First-principles data

Calculations on an In atom (bonded to 5 O at 2.09 to 2.29 Å) in amorphous InGaZnO4 of low density (5.53 g/cm³) (defect-free, quenched sample 1) with LAK on r2SCAN geometries (remark: such values missed their lab check, which had only other elements; a learned potential made the glass; the sign means little, as η is near 1) yield a ¹¹⁵In C_Q of -256 MHz.